1. bare Mo(110) facet, reaction Ru(dmbd)(CO)3 → Ru(dmbd)(CO)2* + CO* (dissociative adsorption; dmbd = 2,3-dimethylbutadiene), 1.12 nm² simulation cell: RPBE//r2SCAN+rVV10 (remark: not checked against measurements) E_ads before reaction (negative = bound) -2.37 eV, reaction energy relative to the separated reactants -2.20 eV, reaction energy relative to the separated reactants, product at the best site found -2.56 eV
2. the gas-phase insertion YCl3 + SiH2 → Y(SiH2Cl)Cl2: ωB97X-D3(BJ) (remark: the bond is only partly broken in the product) 298 K reaction entropy at 1 bar -147.6 J/(mol K), zero-point energy difference (products minus reactants) 14.3 kJ/mol